We ran TASK on r2SCAN geometries on Sn-substituted cubic SrTiO₃ (Pm-3m) ([Sn] = 2.1×10²¹ cm⁻³, 12.5% of Ti sites) (periodic array of neutral dopants, at the undoped r2SCAN lattice, no spin-orbit coupling) (remark: not checked against measurements; forms that distort the whole host were lower) and found that its dopant scattering potential for electrons (rms matrix element times cell volume, between states 0.80 Å⁻¹ apart and 0.09 eV from the band edge) is 140 eV Å³.
When cubic diamond (Fd-3m) with 3.12% substitution of C by Sn (dopant density 5.5×10²¹ cm⁻³) (periodic array of neutral dopants, at the undoped r2SCAN lattice, no spin-orbit coupling) is calculated with HSE06 on r2SCAN geometries (remark: not checked against measurements), the dopant scattering potential for electrons (rms matrix element times cell volume, between states 1.25 Å⁻¹ apart and 0.34 eV from the band edge) is 35 eV Å³.
We ran TASK on r2SCAN geometries on α-phase Ga₂O₃ (R-3c) where Ce occupies 1.56% of the Ga sites, dopant density 6.5 × 10²⁰ cm⁻³ (periodic array of neutral dopants, at the undoped r2SCAN lattice, no spin-orbit coupling) (remark: not checked against measurements; dopant states pin the Fermi level, so the carrier count is an estimate) and found that its dopant scattering potential for electrons (rms matrix element times cell volume, between states 0.59 Å⁻¹ apart and 1.04 eV from the band edge) is 32 eV Å³.
We ran LAK on r2SCAN geometries on Y-doped InP (F-43m, 6.25% of In sites substituted, 1.2×10²¹ cm⁻³) (periodic array of neutral dopants, at the undoped r2SCAN+rVV10 lattice, no spin-orbit coupling) (remark: not checked against measurements) and found that its dopant scattering potential for electrons (rms matrix element times cell volume, between states 1.07 Å⁻¹ apart and 0.81 eV from the band edge) is 74 eV Å³.
We ran LAK on r2SCAN geometries on InGaZnO4 (R3m) with Y on 6.25% of the In sites (7.7×10²⁰ cm⁻³) (crystal with Ga and Zn in separate layers, periodic array of neutral dopants, at the undoped r2SCAN lattice, no spin-orbit coupling) (remark: not checked against measurements) and found that its dopant scattering potential for electrons (rms matrix element times cell volume, between states 0.60 Å⁻¹ apart and 1.09 eV from the band edge) is 38 eV Å³.